HSE06 hybrid DFT gives tetragonal La4Cu2O in #139 a N(E) within ~0.2 eV of EF of 0.699 states/eV per atom.
r2SCAN meta-GGA predicts that tetragonal Ta4WRu(110) surface in #123 (6.8 Å slab) has a N(E) within ~0.2 eV of EF of 1.009 states/eV per atom.
r2SCAN+D3(BJ)-ATM predicts that orthorhombic TaVGe(010) surface in #62 (6.8 Å slab) has a N(E) within ~0.2 eV of EF of 0.614 states/eV per atom.
MVS predicts that tetragonal MgNiSi in #129 has a N(E) within ~0.2 eV of EF of 0.500 states/eV per atom.
r2SCAN+D3(BJ) gives the (110) surface of Sc4PdIn3 in P4/mmm (4.6 Å film) a N(E) within ~0.2 eV of EF of 0.955 states/eV per atom.
BEEF-vdW predicts that tetragonal Mg4SnSb(101) surface in #123 (3.9 Å slab) has a N(E) within ~0.2 eV of EF of 0.450 states/eV per atom.
WC predicts that rhombohedral LaFe(11-20) surface in #166 (7.9 Å slab) has a N(E) within ~0.2 eV of EF of 1.112 states/eV per atom, a spin polarization around the Fermi energy of -3.87 % and a largest atomic spin magnetic moment of 1.493 μ_B.
mBEEF gives tetragonal ZrV2B2 in #139 a N(E) within ~0.2 eV of EF of 0.467 states/eV per atom.